Computed values

crystal  space group  case  theory  net magnetic moment μ [Bohr magnetons per atom]
Fe2Pd7  Fmmm  spins alternating (100) planes  GGA-PBEsol  0.00